Simulation summary

crystal; case; method; remark; result
tetragonal SrTiO3(001) (clean, TiO2-terminated); "etch step *TiCl + HCl(g) → *TiCl-Cl + H (on 1 O) (HCl splitting its H-Cl bond; once the site has reacted with 1 HCl), 1.21 nm² cell"; ωB97M-V//r2SCAN+rVV10; not checked against measurements; adsorption energy of the reactant in the initial state, negative when bound -0.76 eV
Ge(111) terminated with one H per outermost Ge atom; etch step (*Ge)SiI3 + I(g) → *Ge• + SiI4(g) (I• breaking the last Si-Ge back bond, from the Si side), 1.25 nm² cell; r2SCAN+rVV10; "not checked against measurements; without the halogen atom's spin-orbit coupling"; "adsorption energy of the reactant in the initial state, negative when bound -0.42 eV; most favorable ΔEr among the sites examined, with reactants and products both at infinite separation -0.35 eV"
α-cristobalite SiO2(101) with 4.9 single silanols per nm²; "reaction O-WF5* + BH3 → O-WHF4* + BH2F (ligand swap with a co-reactant; following O-H* + WF6 → O-WF5* + HF; the grafted W is bonded to one O of the surface), 1.63 nm² cell"; RPBE//r2SCAN+rVV10; not checked against measurements; "ΔE_ads before reaction (negative if bound) -0.47 eV; ΔE_rxn from the separated reactants to the separated products 0.45 eV; energy change from the separated reactants to the separated products, at the energetically preferred site found 0.60 eV; energy change from separated reactants to products still adsorbed on the surface 0.38 eV; energy required to desorb the gaseous product 0.07 eV"
Si0.5Ge0.5(100) surface with OH on the Si atom and H on the Ge atom of every dimer, on alternating sides of the dimer row; etch step (*Ge)2(*GeH)Si(OH) + HBr(g) → (*Ge)(*GeH)SiBr(OH) + *GeH (HBr breaking the Si-Ge back bond), at the Si that starts bonded to O at 1.66, Ge at 2.39, Ge at 2.39 and Ge at 2.46 Å, whose 2.39 Å bond breaks, 1.22 nm² cell; r2SCAN+rVV10; "not checked against measurements; one random arrangement of the alloy"; "energy of adsorption before reaction (negative = favourable) -0.48 eV; E(product) − E(separated reactants) -0.26 eV; product energy relative to the separated reactants at the best site found -0.55 eV"
amorphous Si2N2O with surface concentrations [NH2] = 1.7 nm⁻², [OH] = 3.4 nm⁻² and [NH] = 3.4 nm⁻²; etch step (*N)(*O)2Si(NH2) + HCl(g) → (*O)2SiCl(NH2) + *NH (HCl breaking the Si-N back bond), at the Si that starts bonded to O at 1.63, O at 1.64, N at 1.71 and N at 1.72 Å, whose 1.72 Å bond breaks, 1.18 nm² cell; HSE06-D3(BJ)//r2SCAN+rVV10; "not checked against measurements; a proton is already shared or passed in the adsorbed state; one patch of a glass that a learned potential made; one site of one small amorphous model; the surface is metastable, as it has a lower form"; energy of adsorption before reaction (negative = favourable) -0.84 eV
MgF2(110) facet; ligand transfer F* + AlCl(CH3)2 → CH3* + AlFCl(CH3), which hands CH3 to a top Mg atom (originally bonded to 5 F), 1.58 nm² cell; r2SCAN+rVV10; not checked against measurements; "adsorption energy of the reactant in the initial state, negative when bound -1.97 eV; reaction energy with products still adsorbed, relative to the separated reactants -0.72 eV; net reaction energy including product desorption, relative to the separated reactants, for the lowest-energy surface form found 1.56 eV"
hydroxylated α-Al2O3(0001), with 15.3 bridging OH per nm²; reaction O-H* + Sn(OMe)4 → O-Sn(OMe)3* + MeOH (first ligand exchange), 1.37 nm² cell; HSE06-D3(BJ)//r2SCAN+rVV10; not checked against measurements; "pre-reaction adsorption energy (negative = energetically favorable) -2.07 eV; ΔE_rxn (separated reactants → separated products) -1.40 eV; E_rxn at the preferred site among those considered (non-interacting reactants to non-interacting products) -2.03 eV; relative energy of the adsorbed product state before desorption (separated reactants = 0) -2.05 eV; ΔE_des (gaseous product) 0.65 eV"
H-saturated Si(100)-2×1 (two H per dimer, one on each Si); reaction Si-H* + Ga(NMe2)3 → Si-Ga(NMe2)2* + HNMe2 (ligand exchange on a hydrogen-ended surface), 1.18 nm² cell; HSE06-D3(BJ)//r2SCAN+rVV10; not checked against measurements; "pre-reaction adsorption energy (negative = energetically favorable) -0.77 eV; ΔE_rxn (separated reactants → separated products) -0.90 eV; relative energy of the adsorbed product state before desorption (separated reactants = 0) -1.84 eV; ΔE_des (gaseous product) 0.94 eV"
fluorinated (111) facet of bixbyite In2O3 carrying 3.4 F per square nanometre; ligand transfer F* + SnCl4 → Cl* + SnFCl3, which hands Cl to a top In atom (originally bonded to 3 O and 3 F), 1.78 nm² cell; HSE06-D3(BJ)//r2SCAN+rVV10; "not checked against measurements; the reagent may bind far more strongly at the surface's O"; adsorption energy of the reactant in the initial state, negative when bound -2.07 eV
bare Ti(0001); reaction SiMe3(NMe2) → SiMe3* + NMe2* (dissociative adsorption), 1.19 nm² cell; rev-vdW-DF2//r2SCAN+rVV10; "not checked against measurements; its electronic state is in doubt; may bind too weakly, as it quenches the slab's magnetism in r2SCAN+rVV10; r2SCAN+rVV10's magnetism here may be an artefact"; ΔE_ads before reaction (negative if bound) -1.07 eV
hydroxylated monoclinic HfO2(-111), with 2.3 terminal OH and 2.3 bridging OH per nm²; "reaction O-ZnEt* + H2O → O-Zn(OH)* + C2H6 (co-reactant's ligand exchange; following O-H* + ZnEt2 → O-ZnEt* + C2H6; the grafted Zn is bonded to one O and one OH of the surface), 1.31 nm² cell"; ωB97M-V//r2SCAN+rVV10; not checked against measurements; "ΔE_ads before reaction (negative if bound) -1.33 eV; ΔE_rxn from the separated reactants to the separated products -1.13 eV; energy change from separated reactants to products still adsorbed on the surface -1.55 eV; energy required to desorb the gaseous product 0.42 eV"
hydroxylated rutile SnO2(110) with 4.7 terminal OH and 4.7 μ-OH per nm²; "reaction O-InCl2* + H2O → O-InCl(OH)* + HCl (co-reactant's ligand exchange; following O-H* + InCl3 → O-InCl2* + HCl; the grafted In is bonded to one O and one OH of the surface), 1.29 nm² cell"; ωB97M-V//r2SCAN+rVV10; "not checked against measurements; sensitive to the slab's thickness"; "ΔE_ads before reaction (negative if bound) -0.90 eV; energy change from the separated reactants to the separated products, at the energetically preferred site found 0.60 eV; energy change from separated reactants to products still adsorbed on the surface 0.25 eV"
clean (111) face of Y2O3 in the bixbyite structure; "etch step *Y + *OH + HF(g) → *Y-F + H2O(g) (HF turning OH into H2O; once the site has reacted with 1 HF), 1.94 nm² cell"; rev-vdW-DF2//r2SCAN+rVV10; not checked against measurements; "energy of adsorption before reaction (negative = favourable) -1.10 eV; ΔE (separated reactants → separated products) -0.53 eV; relative energy of the adsorbed product state (separated reactants = 0) -1.34 eV; E_des of the gaseous product 0.81 eV"
hydroxylated m-ZrO2(001) (7.5 bridging OH nm⁻²); reaction O-H* + ZnEt2 → O-ZnEt* + C2H6 (first ligand exchange), 1.07 nm² cell; r2SCAN+rVV10; not checked against measurements; "pre-reaction adsorption energy (negative = energetically favorable) -1.17 eV; ΔE_rxn (separated reactants → separated products) -2.07 eV; E_rxn at the preferred site among those considered (non-interacting reactants to non-interacting products) -2.13 eV; relative energy of the adsorbed product state before desorption (separated reactants = 0) -2.26 eV; ΔE_des (gaseous product) 0.19 eV"
β-Si3N4(0001) with 6.0 NH2 and 6.0 NH per nm²; reaction N-H* + In(acac)3 → N-In(acac)2* + Hacac (first ligand exchange), 1.50 nm² cell; rev-vdW-DF2//r2SCAN+rVV10; not checked against measurements; "pre-reaction adsorption energy (negative = energetically favorable) -1.15 eV; ΔE_rxn (separated reactants → separated products) 0.43 eV; E_rxn at the preferred site among those considered (non-interacting reactants to non-interacting products) 0.13 eV; relative energy of the adsorbed product state before desorption (separated reactants = 0) -0.09 eV; ΔE_des (gaseous product) 0.52 eV"
bare (10-10) surface of wurtzite ZnO; ligand transfer O* + WOF4 → O-WOF3* + F*, which hands F to a top Zn atom (originally bonded to 3 O), 1.34 nm² cell; HSE06-D3(BJ)//r2SCAN+rVV10; not checked against measurements; "adsorption energy of the reactant in the initial state, negative when bound -2.53 eV; E(product) − E(separated reactants) -2.14 eV; lowest reaction energy found among the sites, separated reactants to product -2.19 eV"
hydroxylated anatase TiO2(001), with 4.7 terminal OH per nm²; reaction O-H* + MgCp2 → O-Mg(C5H5)* + CpH (first ligand exchange), 1.28 nm² cell; rev-vdW-DF2//r2SCAN+rVV10; "not checked against measurements; a structure isn't fully relaxed"; ΔE_ads before reaction (negative if bound) -0.88 eV
hydrogen-covered InN(0001); reaction InCH3(g) + H* → InH(CH3)* (insertion in a surface bond) at a surface In atom, H on three top atoms in four, 1.30 nm² cell; ωB97M-V//r2SCAN+rVV10; not checked against measurements; ΔE_ads before reaction (negative if bound) -2.21 eV
clean GaAs(001)-c(4×4)α surface; "reaction H2O(g) → OH* + H* (dissociative adsorption; OH goes to the Ga atom and H to the As atom) at the two atoms of one dimer (bare Ga and bare As), the dimer is the middle one of its block, 1.28 nm² cell"; r2SCAN+rVV10; not checked against measurements; "ΔE_ads before reaction (negative if bound) -0.73 eV; energy of the product relative to the separated reactants -0.33 eV"
H-covered 3C-SiC(001)-2×1; "reaction SiH4(g) + H* → SiH3* + H2(g) (exchange with a surface group; the molecule's Si atom gives one of its own H atoms to the leaving group, and takes the surface's) at a surface Si atom, 1.52 nm² cell"; r2SCAN+rVV10; not checked against measurements; "ΔE_ads before reaction (negative if bound) -0.17 eV; ΔE_rxn from the separated reactants to the separated products 0.10 eV; energy change from separated reactants to products still adsorbed on the surface 0.09 eV; energy required to desorb the gaseous product 0.01 eV"